In2Al4N3P3 [P3m1], Ge substituting for Al (site 4 of 4), 1 in 12 by DFT (r2SCAN) (remark: doubtful) => ΔE_sub 1.68 eV
InCu3Ga4O8 [Pmm2], Pb substituting for Ga (site 1 of 2), 1 in 8 by DFT (r2SCAN) => ΔE_sub 4.81 eV
lead diselenide [Pa-3], Se-site Bi, 1 in 16 by DFT (PBEsol) => ΔE_sub 0.76 eV
Mg2Zn4Se3Te3 [Cm], Bi substituting for Te (next to 4 Zn), 1 in 9 by DFT (r2SCAN) (remark: doubtful) => ΔE_sub 2.13 eV